According to transition-state theory on r2SCAN+rVV10, the reaction Mg-O-H* + Hf(NMe2)4 → Mg-O-Hf(NMe2)3* + HNMe2 (next cycle's ligand exchange; following O-H* + MgCp2 → O-Mg(C5H5)* + CpH and then O-Mg(C5H5)* + H2O → O-Mg(OH)* + CpH; the grafted Mg is bonded to two O and one OH of the surface) on α-cristobalite SiO2(101) terminated by 4.9 non-geminal single silanol groups per nm² (1.63 nm² simulation cell) (remark: this method missed its lab check on barriers; a barrierless path may exist; a lower path may exist; other bonds change too; the products lie above the transition state; the reference surface relaxed to a lower form) has a log10 of the rate constant of crossing the barrier in s⁻¹ (from the adsorbed state, 100 °C) of 3.8, a log10 of the rate constant of crossing the barrier in s⁻¹ (from the adsorbed state, 200 °C) of 5.7, a log10 of the rate constant of crossing the barrier in s⁻¹ (from the adsorbed state, 300 °C) of 6.9 and a log10 of the rate constant of crossing the barrier in s⁻¹ (from the adsorbed state, 400 °C) of 7.7.